{"formula": "aqueous-phase scission of the Si-N linkage of the cluster Si(NHSiH₃)₂(NH₂)-NH₂ (model for Si3N4) by HO₂⁻, keeping the anion's O-O bond unbroken", "case": "extra explicit waters: 3, etchant: 1 M, mechanism: associative", "xc": "ωB97M-V/SMD//B3LYP-D4", "remark": "this method missed its lab check; ωB97M-V's Si-N barriers are far below those from measured etch rates", "gas-phase electronic part of the Gibbs energy barrier at 25 °C [kJ/mol]": -68.2, "continuum solvation part of the Gibbs energy barrier at 25 °C [kJ/mol]": 41.2, "zero-point part of the Gibbs energy barrier at 25 °C [kJ/mol]": 10.1, "thermal enthalpy part of the Gibbs energy barrier at 25 °C [kJ/mol]": -0.9, "entropic (-TΔS) part of the Gibbs energy barrier at 25 °C [kJ/mol]": 54.8}
{"formula": "near-interface Ge dangling bond with two Si and one Ge back-bonds at SiO₂ on strain-relaxed Si₀.₅Ge₀.₅(001)", "case": "1.4 Å into the Si0.5Ge0.5 from interface 1, total charge 0, reaction: Ge• + H2O → Ge-OH + H", "xc": "r2SCAN+rVV10 + transition-state theory with a kT/h prefactor", "remark": "one path at one site in one model; the released atom ends up bonded, not free; more than one step, with one saddle converged; not checked against measurements", "log10 of the zero-point-corrected forward rate per second (at 125 °C)": -4.1, "log10 of the zero-point-corrected forward rate per second (at 400 °C)": 3.1, "log10 of the zero-point-corrected reverse rate per second (at 125 °C)": 3.6, "log10 of the zero-point-corrected reverse rate per second (at 400 °C)": 7.6}
{"formula": "formation of CO₂* and adsorbed atomic carbon from CC(O)O* on ruthenium (10-15) precovered with O at an areal density of 14.8 at./nm²", "case": "periodic surface cell of 1.35 square nanometres", "xc": "harmonic transition-state theory on rev-vdW-DF2", "remark": "this method missed its lab check on clean surfaces' barriers; the surface itself rearranges; the layer rearranges into a higher form than its reference, and a lower one may exist; the search may have missed a lower arrangement of the layer", "log10 of the backward rate constant in s⁻¹ (300 °C, per site at unit coverages)": -6.6}
{"formula": "initially bare Mo(211), after adsorbing 4.1 S per nm²", "case": "reaction 1/2 S2(g) → S(surface), 0.97 nm² cell", "xc": "r2SCAN+rVV10", "remark": "this method missed its lab check; r2SCAN+rVV10's magnetism here may be an artefact", "mean reaction energy (from zero up to this coverage) [eV]": -3.83, "mean reaction energy (from 2.1 per nm² up to this coverage) [eV]": -3.85}
{"formula": "the first intermediate in the aqueous cleavage of the Ta-O bond of TaO(OH)2-OTaO(OH)2 (a cluster model of Ta2O5) by F⁻", "case": "6 further explicit waters, etchant at 1 mol/L, a path on which the metal first binds the new group; at this point: with the bond whole and a new group other than water on the metal", "xc": "B3LYP-D4/C-PCM", "Ta-O distance (bond to the leaving group) [Å]": 1.985, "Ta-F distance (new bond) [Å]": 1.996, "angle between the new bond and the bond to the leaving group [degrees]": 87}
{"formula": "Pd_3 cluster on 1L-MoTe₂", "case": "lowest-energy 3D or upright configuration", "xc": "r2SCAN+rVV10", "shortest Pd-Pd distance within the cluster [Å]": 2.55, "shortest distance to a surface Te atom [Å]": 2.50, "net Bader charge on the cluster [e]": -0.25, "net Hirshfeld spin moment on the cluster [μB]": 1.9, "adhesion energy against the free cluster frozen in this shape (positive if bound) [eV]": 2.62}
{"formula": "Cl-passivated 2×1 Ge(100) surface with each dimer atom capped by a single Cl", "case": "one impact of a neutral 25 eV Ar atom, incident along the surface normal, on a trajectory passing 0.90 Å from the Cl atom 2.0 Å above the top and 0.65 Å from the Ge atom at the top, substrate at 0 K, depth measured down from the topmost host atom, negative above it", "xc": "r2SCAN molecular dynamics", "remark": "one trajectory, not a mean", "kinetic energy of the projectile (at 1.2 fs) [eV]": 25.01, "kinetic energy of the projectile (at 7.1 fs) [eV]": 24.94, "kinetic energy of the projectile (at 13 fs) [eV]": 24.09, "kinetic energy of the projectile (at 19.3 fs) [eV]": 19.33, "kinetic energy of the projectile (at 25.1 fs) [eV]": 11.13, "kinetic energy of the projectile (at 26.9 fs) [eV]": 9.50}
{"formula": "amorphous In-Ga-Zn oxide (In:Ga:Zn = 2:3:1)", "case": "O atom (bonded to 1 In, 1 Ga and 1 Zn; to 2 In, 1 Ga and 1 Zn without the defect; 3.24 Å from the defect) at an O vacancy holding one H (charge -1; as H on metal; the missing O was bonded to 3 In and 1 Ga; nearest metals Ga at 2.0 Å, In at 2.3 Å, In at 2.3 Å, In at 2.4 Å and Ga at 2.8 Å)", "xc": "r²SCAN", "remark": "such values missed their lab check; a learned potential made the glass; it may ionize in a larger cell; metals trap two of the electrons, and in HSE06 such forms are almost never as stable as charge +1; includes a lasting rearrangement of the glass", "quadrupole coupling C_Q of ¹⁷O [MHz]": 5.17, "field-gradient asymmetry η": 0.21}
{"formula": "Rh-segregated Mo(001)/TiN(001) coincidence interface", "case": "one impurity atom per 0.79 nm², near-coincidence match of 8:9 surface cells, in-plane rotation 45°, misfit accommodated by straining TiN -0.7% and -0.7%", "xc": "r²SCAN", "remark": "this method missed its lab check; an idealized interface, with no sites tried inside the TiN", "Rice-Wang change in the work of separation per solute atom (negative if embrittling) (solute on the TiN fracture surface) [eV]": 3.99, "change in the work of separation per area (solute on the TiN fracture surface) [J/m²]": 0.81}
{"formula": "low-cristobalite SiO₂(101) carrying 4.9 single (Q³) SiOH groups per 100 Å²", "case": "reaction Ge-O-H* + Ti(OMe)4 → Ge-O-Ti(OMe)3* + MeOH (next cycle's ligand exchange; following O-H* + GeCl4 → O-GeCl3* + HCl and then O-GeCl3* + H2O → O-GeCl2(OH)* + HCl and then O-GeCl2(OH)* + H2O → O-GeCl(OH)2* + HCl and then O-GeCl(OH)2* + H2O → O-Ge(OH)3* + HCl; the grafted Ge is bonded to one O of the surface), computational cell spanning 1.63 nm^2", "xc": "r2SCAN+rVV10", "highest occupied level of the slab (after the step, with any gaseous product gone, relative to vacuum) [eV]": -6.96, "lowest unoccupied level of the slab (after the step, with any gaseous product gone, relative to vacuum) [eV]": -2.27, "change in the cell's outward dipole (after the step, with any gaseous product gone, from the surface before the step) [e Å]": 0.17}
{"formula": "bixbyite In₂O₃", "case": "fluorine interstitial paired with indium-site molybdenum, q = +1, S = 1/2, 6-fold coordinated In site with a mean O–In distance of 2.19 Å, approximate C1 symmetry", "xc": "HSE06", "net spin on all the F atoms [electrons]": 0.02, "net spin on all the In atoms [electrons]": 0.03, "net spin on all the Mo atoms [electrons]": 0.83, "net spin on all the O atoms [electrons]": 0.12}
{"formula": "hydrogen-passivated Si(100)-2×1 surface with one H bonded to each dimer Si atom", "case": "reaction Si-H* + Mg(EtCp)2 → Si-Mg(EtCp)* + EtCpH (ligand exchange on a hydrogen-ended surface), computational cell spanning 1.18 nm^2", "xc": "r2SCAN+rVV10", "remark": "not checked against measurements", "adsorption energy before reaction (negative if bound) [eV]": -0.71, "reaction energy (from the separated reactants to the separated products) [eV]": 0.58, "reaction energy (from the separated reactants to the adsorbed products, before desorption) [eV]": -0.01, "desorption energy of the gaseous product [eV]": 0.59}
{"formula": "reaction SiHCl₃* → SiCl₃* + H* on Si-terminated tetragonal WSi₂(112) precovered with 9.6 CO per nm²", "case": "periodic surface cell of 1.24 square nanometres", "xc": "harmonic transition-state theory on RPBE//rev-vdW-DF2", "remark": "the surface itself rearranges; the layer rearranges into a lower form than its reference; the layer has a lower arrangement that the search missed; the barrier may be far too high, as the path may not begin at the reactant's lowest pose; the saddle has no imaginary mode on a rigid slab; a structure isn't fully relaxed; counts from the reactant's rearranged layer; the top may be too high, as its layer is in a higher form than the reactant's; the search may have missed a lower arrangement of the layer; may include a further rebuilding of the surface; the layer is metastable; the saddle is mainly another motion than the bond's breaking; may be too fast, as any rise to the separated fragments isn't counted; the reactant is unbound in this method, so this means little", "log10 of the forward rate constant in s⁻¹ (200 °C)": -5.2, "log10 of the forward rate constant in s⁻¹ (300 °C)": -2.2, "log10 of the forward rate constant in s⁻¹ (400 °C)": 0.0}
{"formula": "BN", "sg": "F-43m, No. 216", "case": "hydrogen interstitial, q = 0, C3v", "xc": "r²SCAN", "bond length H-N (at the defect, 96-site cell, one k-point) [Å]": 1.053, "distance H···N (to the nearest acceptor that the defect's H faces, 96-site cell, one k-point) [Å]": 2.062, "net spin moment [μB]": 1}
{"formula": "Zn₇MgSe₈", "sg": "F-43m, No. 216", "case": "selenium-site iodine, ordered alloy, 16e, Zn×4 at 2.47 Å on average", "xc": "DD-RSH-CAM", "remark": "a further charge may be stable; this method missed its lab check", "highest stable charge [e]": 1, "lowest stable charge [e]": 0.00}
{"formula": "ferroelectric orthorhombic HfO₂", "case": "oxygen-site fluorine paired with hafnium-site aluminum, charge -1, spin 1/2, on the O site with 3 Hf at a mean 2.10 Å, about C1 symmetry, nucleus: O with 4 Hf at 2.10 to 2.27 Å, 2.27 Å from the atom with the most spin", "xc": "HSE06", "remark": "this charge is never the stable one; the electron may be partly the host's own", "principal ¹⁷O hyperfine value (smallest in size) [MHz]": -7.66, "principal ¹⁷O hyperfine value (middle in size) [MHz]": -8.09, "principal ¹⁷O hyperfine value (largest in size) [MHz]": -28.3, "core-polarization part of the isotropic ¹⁷O hyperfine coupling [MHz]": 4.55}